First-principles data

Calculations on LaMoO4 (lanthanum molybdenum oxide) in No. 15 (absolute temperature 300 K) with r²SCAN+U yield a lattice thermal conductivity κ_L of 3.1 W/(m K), an isotopically pure lattice thermal conductivity of 3.1 W/(m K), a lattice thermal conductivity at a crystallite size of 100 nm of 2.4 W/(m K), a phononic thermal diffusivity of 1.3 mm²/s, a volumetric heat capacity at constant volume of 2.37 MJ/(m³ K) and a heat-capacity-weighted mean anharmonic linewidth relative to frequency (%) of 3.4.

With r²SCAN, we obtain for strontium hafnate in No. 148 (absolute temperature 300 K) a lattice thermal conductivity κ_L of 7.7 W/(m K), an isotopically pure lattice thermal conductivity of 7.7 W/(m K), a lattice thermal conductivity at a crystallite size of 100 nm of 4.4 W/(m K), a phononic thermal diffusivity of 3.4 mm²/s, a volumetric heat capacity at constant volume of 2.26 MJ/(m³ K) and a heat-capacity-weighted mean anharmonic linewidth relative to frequency (%) of 2.0. When SrHfO3 (orthorhombic perovskite, Pnma) is measured, the thermal conductivity is 4.54 W/(m K) (ceramic, 298 K, 91% dense, laser flash).

With r²SCAN+U, we obtain for manganese orthosilicate olivine (absolute temperature 300 K) a κ_lat (a axis) of 2.3 W/(m K), a lattice thermal conductivity along [010] of 4.4 W/(m K) and a lattice thermal conductivity along the c axis of 4.8 W/(m K).

With r²SCAN, we obtain for Ca3GeN3 in No. 148 (absolute temperature 300 K) a κ_lat (a axis) of 7.1 W/(m K), a lattice thermal conductivity along [010] of 7.1 W/(m K) and a lattice thermal conductivity along the c axis of 6.4 W/(m K).